Within PET-OMat-S (machine-learned potential), a neutral Ta-site vacancy (V_Ta) (site 4 of 4) in TaSSe (P3m1, trigonal) (36-atom cell, from the pure elements) (remark: doubtful: it includes the strain energy of another functional's geometry) is found to have a defect formation energy of 3.84 eV.
A two-dimensional (2D) nanosheet of Ge2Bi3SbTe8 (Pm, monoclinic) (2 layers) was studied in rev-vdW-DF2 (remark: doubtful), where its conduction band minimum below the vacuum level equals 4.38 eV.
Within DFT-LDA, the (110) face of Mo6C5 (C2/m, monoclinic) (13.2 Å film) is found to have an E_vac − E_F of 4.04 eV.
Within revPBE, Mg3Ag (Immm, orthorhombic) (remark: doubtful: it includes the strain energy of another functional's geometry) is found to have a heat of formation of -0.11 eV per atom.
Within DFT (PBEsol), neutral antisite Ge on the Si sublattice (Ge_Si) in WGeSi (I4mm, tetragonal) (27-atom cell) is found to have a N(E) within ~0.4 eV of E_F of 0.204 states/eV per atom.
Within DFT (PBEsol), a sheet of B2CTe is found to have an average nearest-neighbor distance of 1.791 Å, a height difference Δz between the highest and lowest atoms of 3.108 Å and an average distance between Te and its 3 nearest neighbours of 2.243 Å.
The (110) face of Pb3SeTe2 (I4/mmm, tetragonal) (9.5 Å film) was studied in AM05, where its IP equals 4.42 eV.
Within PET-OMAD-S (machine-learned potential), the (100) face of SrGa4 (I4/mmm, tetragonal) (6.6 Å film) is found to have a surface energy σ of 0.68 J/m².
The (100) face of Al5As2Sb3 (I-4m2, tetragonal) (4.2 Å film) was studied in HSE06 hybrid DFT, where its calculated direct band gap equals 1.979 eV.
Br replacing S (Br_S) in LiGaS2 (I-42d, tetragonal) (1 in 16) was studied in PBE+D3(BJ), where its calculated max. energy gap near E_F equals 2.315 eV and its calculated HOMO-LUMO energy gap ΔE_HL equals 0.000 eV. In the lab, undoped LiGaS2 (Pna21) shows a band gap of 4.15 eV.
A two-dimensional (2D) nanosheet of 3R-MoSe2 (R3m, rhombohedral) (1 layer) was studied in TPSS, where its reciprocal of the direction-averaged inverse hole effective mass equals 0.656 m₀.
Within DFT (PBEsol), NaAg3Sb4Se7S (R3m) is found to have a heat of formation of -0.28 eV per atom.
The (100) face of TaMo (Cmmm, orthorhombic) (8.1 Å film) was studied in EAM (force field), where its surface energy σ equals 2.49 J/m².
KAgIn2Se2 (P-3m1, trigonal) was studied in DFT (PBE), where its bulk modulus equals 34 GPa.
Within r2SCAN+D3(BJ), the (010) face of AlNbO4 (Pbcn, orthorhombic) (16.9 Å film) (remark: doubtful: it includes the strain energy of another functional's geometry) is found to have a surface energy σ of 1.49 J/m².
CaPbHfTiO6 (Pm, monoclinic) was studied in r2SCAN meta-GGA (remark: doubtful), where its reciprocal of the direction-averaged inverse hole effective mass equals 1.614 m₀.